First-principles data

We ran PET-OMat-S (machine-learned potential) on Ba5Mg (P4/mmm, #123) and found that its volume is 57.5 Å^3/atom.